First-principles data

According to PBEsol, VFeSb (P6_3/mmc, No. 194) has a lattice parameter a of 4.337 Å, a unit-cell parameter c of 5.197 Å, a mass density of 8.965 g/cm3 and an average nearest-neighbor distance of 2.536 Å. According to r2SCAN, SrCu2SiS4 (I-42m, No. 121) (biaxially strained by +3.6% in the (001) plane) has a lattice parameter a of 6.431 Å, a unit-cell parameter c of 7.739 Å, a mass density of 3.850 g/cm3, an average nearest-neighbor distance of 2.328 Å, a shortest bond length from S to its first coordination sphere of 2.138 Å and a distance from S to its farthest first-shell neighbor of 2.438 Å. Measurements on unstrained SrCu2SiS4 (trigonal) find a density of 3.825 g/cm³ (from X-ray cell). According to HSE06, KBaAs (P63/mmc) has a lattice parameter a of 5.704 Å, a unit-cell parameter c of 7.133 Å, a mass density of 4.153 g/cm3 and an average nearest-neighbor distance of 3.384 Å. At the r2SCAN level, cubic aluminum nitride (F-43m, No. 216) (+1.5% [111] uniaxial strain) shows a lattice parameter a of 4.383 Å, a mass density of 3.233 g/cm3, an average nearest-neighbor distance of 1.894 Å, a shortest bond length from Al to its first coordination sphere of 1.894 Å, a distance from Al to its farthest first-shell neighbor of 1.909 Å and an average lateral strain of -0.200 %. In the lab, unstrained AlN (wurtzite, P63mc) shows a density of 3.2 g/cm³ (technical-grade ceramic, approximate guide value). In the lab, unstrained AlN (zincblende, F-43m) shows a = 4.38 Å.